Calculated properties

Within DFT-PBEsol, the band of the antisymmetric Ru-C stretch of CH bonded to two C and Ru (mixed with the skeletal bend at CH bonded to two C and Ru; one mode per cell) at the reacting site before the step O-Ru(C5H5)* + H2O + H2O → O-Ru(OH)* + CpH + H2O (earlier: RuCp2 binds at O-H and loses Cp as CpH) on low-cristobalite SiO2(101) (single-silanol coverage: 4.9 nm⁻²) (simulation cell of 1.6 nm²) (remark: not checked against measurements) is found to have an infrared intensity per cell for polarization perpendicular to the surface of 1.3 km/mol. The band of the bend of OH bonded to two Hf (the highest in wavenumber of 4 such; one mode per cell) at the reacting site after the step O-H* + RuCp2 → O-Ru(C5H5)* + CpH on hydroxylated monoclinic HfO2(-111) with terminal and bridging OH densities of 2.3 and 2.3 nm⁻² respectively (simulation cell of 1.3 nm²) was studied in DFT-PBEsol (remark: not checked against measurements; the product may have lower forms; rough, from few k-points), where its IR band intensity per simulation cell (sum over both field directions parallel to the surface) equals 110 km/mol. The band of the symmetric Si-H stretch of SiH2 bonded to two Ge (one mode per cell) at the reacting site before the step SiH2* → SiH* + H* (bridging neighbouring atoms of two dimers in one row (Ge and Ge)) on otherwise unpassivated Si(001)-2×1 surface (simulation cell of 2.4 nm²) was studied in rev-vdW-DF2 (remark: not checked against measurements), where its infrared intensity per cell for polarization perpendicular to the surface equals 36 km/mol. Within DFT-PBEsol, the band of the Si-N stretch of NH2 bonded to Hf and Si (mixed with the motion of the slab's own bonds; 5 modes per cell) at the reacting site before the step N-HfCl3* + N2H4 → N-HfCl2(NHNH2)* + HCl (earlier: HfCl4 binds at N-H and loses Cl as HCl) on β-Si3N4(0001) (NH2: 6.0 nm⁻², NH: 6.0 nm⁻²) (simulation cell of 1.5 nm²) (remark: not checked against measurements; rough, from few k-points) is found to have an IR band intensity per simulation cell (sum over both field directions parallel to the surface) of 980 km/mol. Within rev-vdW-DF2, the band of the bend of OH bonded to Ga and In (mixed with the Hf-O stretch of OH bonded to Hf and In; the lower in wavenumber of 2 such; one mode per cell) at the reacting site before the step O-H* + O-HfCl3* → (O)2HfCl2* + HCl (earlier: HfCl4 binds at O-H and loses Cl as HCl) on a-InGaZnO4 surface at a coverage of 6.9 OH/nm² (simulation cell of 1.2 nm²) (remark: not checked against measurements; one small patch, and a learned potential made the glass) is found to have an infrared intensity per cell for polarization perpendicular to the surface of 1.1 km/mol.